With DFT (r2SCAN), we obtain for Zr2NiPd3Al2 (space group P3m1, trigonal) an avg. Bader charge (Zr) of 1.74 e, an avg. Bader charge (Ni) of -1.37 e, an avg. Bader charge (Pd) of -1.75 e and an avg. Bader charge (Al) of 1.58 e.

Calculations on NpHAt2 (space group R3m) with hybrid DFT (HSE06) yield a calculated E_gap of 2.82 eV.

Calculations on LaSnSi (space group Cmcm) with DFT (r2SCAN) yield a La 5d PDOS at E_F (states/eV/La atom) of 0.49, a La 4f PDOS at E_F (states/eV/La atom) of 0.065, a Sn 5s PDOS at E_F (states/eV/Sn atom) of 0.032, a Sn 5p PDOS at E_F (states/eV/Sn atom) of 0.45 and a Si 3p PDOS at E_F (states/eV/Si atom) of 0.18.

With DFT (r2SCAN), we obtain for FeCoGa (space group I4mm, tetragonal) a shear elastic modulus of 71.1 GPa, a Young's modulus of 186 GPa, a Poisson's ratio ν of 0.30, a ρ_calc of 8.41 g/cm3, a bulk modulus of 158 GPa and an A^U of 1.7.

With r²SCAN+U, we obtain for CsSnMoF6 (space group Imma, orthorhombic) a calculated direct band gap of 3.26 eV and a calculated SOC-corrected band gap of 3.11 eV.

Calculations on TiNi5Zn4 (space group P4/mmm, tetragonal) with DFT (r2SCAN) yield a C11 of 233 GPa, a C12 of 113 GPa, a C13 of 160 GPa, a C33 of 193 GPa, a C44 of 115 GPa and a C66 of 76.6 GPa.

Calculations on Hf2VAl3 (space group P63/mmc) with DFT (r2SCAN) yield a magnetic polarization J of 0.23 T and a DOS spin polarization at E_F of 56 %.

With DFT (r2SCAN), we obtain for MgHgZnF6 (space group P-31c, trigonal) a hole effective mass in the ab plane of 4.2 m0 and a c-axis hole effective mass of 2.1 m0.